Computed values

formula	case	theory	remark	result
monoclinic O2Zr	Au at the Zr position, charge +2, spin 1/2, about C1 symmetry, nucleus: O with 4 Zr at 2.16 to 2.28 Å, 2.54 Å from the atom with the most spin	HSE06	-	net p-electron spin within the atom's projector augmented-wave sphere 0.025 electrons
C2H5* → C2H4* + H* on Si-terminated HfSi(210) (b < c < a)	-	RPBE//rev-vdW-DF2	-	forward activation barrier from the adsorbed reactant 0.54 eV
α-cristobalite SiO2(101) with 4.9 single silanols per nm²	C atom (in a molecule with no bond to the surface; bonded to N and 3 C; one of 2 alike) of intact adsorbed W(NtBu)2(NMe2)2, coverage 0.61 per nm²	PBEsol ΔSCF on r2SCAN+rVV10 geometries	its lab check passed, but had no case like this	C 1s binding energy (referenced to the vacuum level of the adsorbate-free surface, calibrated to one measured line) 291.36 eV
•Ge≡Ge3 defect near the GeO2/Ge(111) interface	1.0 Å into the Ge from interface 1, total charge 0, reaction: Ge• + H2 → Ge-H + H	r2SCAN + harmonic transition-state theory	one path at one site in one model; the released atom ends up bonded, not free; may include a change elsewhere in the stack; the reactants have a lower arrangement; only H's modes are counted; no tunnelling; not checked against measurements	forward kinetic isotope effect, k_H/k_D, at 125 °C 4.1; forward kinetic isotope effect, k_H/k_D, at 400 °C 2.7